DFT results

Calculations on the removal of one surface atom as SiCl(g) on Si(100)-(2×1) slab, one OH plus one H per dimer, every OH on the same row side, after Cl substitution of 3.4 OH per square nanometre (lateral cell area of 1.18 nm²) with r²SCAN+rVV10 (remark: not checked against measurements; an upper bound) yield an E$_{removal}$ (easiest site found, any ligands from the surface) of 6.30 eV.